When the H–N complex (H<sub>i</sub>–N<sub>O</sub>) in MgO (magnesium oxide) (space group #225) (charge +1, spin 1/2, about Cs symmetry, nucleus: Mg with 1 H at 1.94 Å, 5 O at 1.96 to 2.14 Å and 1 N at 2.29 Å, 2.29 Å from the atom with the most spin, mean of 2 alike) is calculated with PBEsol on HSE06 geometries, the e²qQ/h for ²⁵Mg is 1.77 MHz and the Voronoi atomic spin population ρ is 0.004 electrons.
We ran hybrid DFT (HSE06) on the Ti–Mg complex (TiSi–MgSi) in 4H-SiC (4H polytype, charge -1, spin 1/2, on the quasi-cubic site of Si and the quasi-cubic site of Si, about C1 symmetry, nucleus: Mg with 4 C at 2.07 to 2.18 Å, part of the defect, 2.18 Å from the atom with the most spin) and found that its e²qQ/h for ²⁵Mg is 15.8 MHz, its asymmetry parameter η is 0.17, its Voronoi atomic spin population ρ is 0.053 electrons, its s-projected spin magnetization within the atom's PAW sphere is -0.002 electrons, its p-projected spin magnetization within the atom's PAW sphere is 0.016 electrons and its d-projected spin magnetization within the atom's PAW sphere is 0.006 electrons.